Calculated properties

When Na₂MgZrSe₄ (space group P2/m, #10) ((010) in-plane biaxial strain of +0.5%) is calculated with DFT-PBEsol, the strain energy is 0.309 meV/atom and the mean in-plane stress (negative in compression) is 0.433 GPa. When paraelectric BaAl₂O₄ (uniaxial [1-100] strain of -0.75%) is calculated with DFT-PBEsol, the strain energy is 0.280 meV/atom and the σ (uniaxial, tension positive) is -0.813 GPa. When Al2NP (space group Pmn21) (+1% biaxial strain in the (001) plane) is calculated with PET-MAD-S 1.6 (machine-learned potential), the strain energy is 2.621 meV/atom and the mean in-plane stress (negative in compression) is 2.828 GPa. We ran PET-OMat-S (machine-learned potential) on CoSn2 (space group I4/mcm) (+2.4% uniaxial strain along [100], other dimensions held) and found that its strain energy is 5.876 meV/atom and its σ (uniaxial, tension positive) is 4.083 GPa. When MnAu₂Ga (space group Fm-3m, #225) (uniaxial [110] strain of +2.4%) is calculated with MACE-MPA-0 (machine-learned potential), the strain energy is 1.010 meV/atom and the σ (uniaxial, tension positive) is 0.837 GPa. We ran PET-OMat-S (machine-learned potential) on Zr₄Mo₄Al₃Ga (space group Amm2, #38) ((001) in-plane biaxial strain of +1.2%) and found that its strain energy is 4.328 meV/atom and its mean in-plane stress (negative in compression) is 3.059 GPa. We ran rVV10 on ZrSn2S4Se2 (space group Cm) (+0.75% biaxial strain in the (010) plane) and found that its strain energy is 0.583 meV/atom and its mean in-plane stress (negative in compression) is 0.497 GPa. When WMoS₄ (space group P-6m2, #187) (uniaxial [11-20] strain of -2%) is calculated with rev-vdW-DF2, the strain energy is 5.215 meV/atom and the σ (uniaxial, tension positive) is -4.732 GPa. When SrBi2O6 (space group P-31m) (+4.5% biaxial strain in the (10-10) plane, other dimensions held) is calculated with r²SCAN+SOC, the strain energy is 32.34 meV/atom and the mean in-plane stress (negative in compression) is 6.468 GPa. We ran DFT-r2SCAN on B₃As₂Sb (space group I-4m2, #119) (+2% equibiaxial strain in (001), other strain components zero) and found that its strain energy is 11.14 meV/atom and its mean in-plane stress (negative in compression) is 5.707 GPa. We ran DFT-r2SCAN on Li₄CuNBrCl (space group Imm2, #44) ((010) in-plane biaxial strain of -1%) and found that its strain energy is 1.217 meV/atom and its mean in-plane stress (negative in compression) is -1.214 GPa. When HgZn₂CdSSe₃ (space group Cm, #8) ((001) in-plane biaxial strain of -0.75%) is calculated with BEEF-vdW, the strain energy is 0.749 meV/atom and the mean in-plane stress (negative in compression) is -0.499 GPa. We ran r²SCAN+rVV10 on CaIn₂O₄ (space group Fd-3m, #227) (-3.6% equibiaxial strain in (001), other strain components zero) and found that its strain energy is 36.01 meV/atom and its mean in-plane stress (negative in compression) is -12.12 GPa. We ran PET-MAD-S 1.6 (machine-learned potential) on Ti₃Sn (space group Pm-3m, #221) (uniaxial [111] strain of -0.5%) and found that its strain energy is 0.270 meV/atom and its σ (uniaxial, tension positive) is -0.888 GPa. When C54 TiSi₂ (space group Fddd, #70) ((100) in-plane biaxial strain of +1.6%) is calculated with PET-OMat-S (machine-learned potential), the strain energy is 7.360 meV/atom and the mean in-plane stress (negative in compression) is 5.052 GPa. We ran DFT-PBEsol on In₂AlGaAs₂Sb₂ (space group Pm, #6) ((001) in-plane biaxial strain of +1.5%) and found that its strain energy is 3.777 meV/atom and its mean in-plane stress (negative in compression) is 1.449 GPa.